{"formula": "In5GaTe6 (indium gallium telluride)", "case": "free-standing 2D crystal", "xc": "DFT-r2SCAN", "average nearest-neighbor distance [Å]": 2.764, "thickness excluding van der Waals radii [Å]": 5.633, "a-axis length [Å]": 4.290, "unit-cell edge length b [Å]": 22.32, "average distance from the Te site to its 3 nearest neighbors [Å]": 2.826}
{"formula": "Ga4TeSeS2", "sg": "P3m1", "xc": "PBE+D3(BJ)", "average nearest-neighbor distance [Å]": 2.440, "a-axis length [Å]": 3.766, "lattice parameter c [Å]": 15.71, "average distance from the Ga site to its 4 nearest neighbors [Å]": 2.460}
{"formula": "TiRuSi (titanium ruthenium silicide)", "sg": "Pnma", "case": "+4.5% shear strain between [001] and [010]", "xc": "DFT-PBE", "average nearest-neighbor distance [Å]": 2.476, "minimum first-shell coordination distance d_min of Ti [Å]": 2.684, "distance from titanium to the furthest atom in its first coordination sphere [Å]": 3.496}
{"formula": "Ti5C2N3", "sg": "R-3m", "case": "-3% biaxial strain in the (0001) plane, other dimensions held", "xc": "DFT-PBEsol", "average nearest-neighbor distance [Å]": 2.073, "minimum first-shell coordination distance d_min of Ti [Å]": 2.063, "distance from titanium to the furthest atom in its first coordination sphere [Å]": 2.091}
{"formula": "LuInN2 (lutetium indium nitride)", "sg": "P3m1", "case": "on the lattice of ScInN2", "xc": "DFT (LDA)", "average nearest-neighbor distance [Å]": 2.105, "average distance from the Lu site to its 4 nearest neighbors [Å]": 2.115}
{"formula": "TaNbC (tantalum niobium carbide)", "sg": "P3m1", "case": "+2.4% uniaxial strain along [1-100], other dimensions held", "xc": "DFT-PBE", "average nearest-neighbor distance [Å]": 2.201, "minimum first-shell coordination distance d_min of Nb [Å]": 2.200, "distance from niobium to the furthest atom in its first coordination sphere [Å]": 2.235}
{"formula": "niobium arsenide", "sg": "I41md", "case": "on the lattice of NbP", "xc": "DFT-PBE", "average nearest-neighbor distance [Å]": 2.544, "average distance from the As site to its 6 nearest neighbors [Å]": 2.544}
{"formula": "InNaO (indium sodium oxide)", "sg": "P4/mmm", "case": "+2% biaxial strain in the (001) plane, other dimensions held", "xc": "DFT-PBEsol", "average nearest-neighbor distance [Å]": 2.286, "minimum first-shell coordination distance d_min of Na [Å]": 2.414, "distance from sodium to the furthest atom in its first coordination sphere [Å]": 2.414}
{"formula": "CaIn2Si2 (calcium indium silicide)", "sg": "P4mm", "case": "+2% biaxial strain in the (001) plane, other dimensions held", "xc": "DFT-r2SCAN", "average nearest-neighbor distance [Å]": 2.809, "minimum first-shell coordination distance d_min of Si [Å]": 2.715, "distance from silicon to the furthest atom in its first coordination sphere [Å]": 3.278}
{"formula": "YGe3 (yttrium germanide)", "sg": "Cmcm", "case": "-3% biaxial strain in the (001) plane, other dimensions held", "xc": "DFT-r2SCAN", "average nearest-neighbor distance [Å]": 2.570, "minimum first-shell coordination distance d_min of Ge [Å]": 2.436, "distance from germanium to the furthest atom in its first coordination sphere [Å]": 2.949}
{"formula": "NbVN2 (niobium vanadium nitride)", "sg": "Pmm2", "case": "+1.6% biaxial strain in the (001) plane, other dimensions held", "xc": "DFT-PBE", "average nearest-neighbor distance [Å]": 2.159, "minimum first-shell coordination distance d_min of N [Å]": 2.133, "distance from nitrogen to the furthest atom in its first coordination sphere [Å]": 2.210}
{"formula": "LuScO3", "sg": "P3m1", "case": "on the lattice of LaScO3", "xc": "DFT-PBEsol", "average nearest-neighbor distance [Å]": 2.188, "average distance from the Lu site to its 6 nearest neighbors [Å]": 2.349}
{"formula": "SnPtSe4", "case": "sheet, +1.2% biaxial strain in its plane", "xc": "DFT-PBEsol", "average nearest-neighbor distance [Å]": 2.547, "thickness excluding van der Waals radii [Å]": 2.961, "minimum first-shell coordination distance d_min of Pt [Å]": 2.514, "distance from platinum to the furthest atom in its first coordination sphere [Å]": 2.519}
{"formula": "SnSe2", "case": "sheet, +2.4% biaxial strain in its plane", "xc": "DFT-PBE", "average nearest-neighbor distance [Å]": 2.772, "thickness excluding van der Waals radii [Å]": 3.132, "minimum first-shell coordination distance d_min of Se [Å]": 2.772, "distance from selenium to the furthest atom in its first coordination sphere [Å]": 2.772}
{"formula": "KRbAu2O4 (potassium rubidium gold oxide)", "sg": "Amm2", "case": "-3% biaxial strain in the (001) plane, other dimensions held", "xc": "DFT-PBEsol", "remark": "doubtful", "average nearest-neighbor distance [Å]": 2.176}
{"formula": "Ti3Ta3Ru4Cu2 intermetallic", "sg": "P-3m1", "case": "+2.4% biaxial strain in the (0001) plane, other dimensions held", "xc": "DFT-r2SCAN", "average nearest-neighbor distance [Å]": 2.678, "minimum first-shell coordination distance d_min of Ti [Å]": 2.653, "distance from titanium to the furthest atom in its first coordination sphere [Å]": 3.173}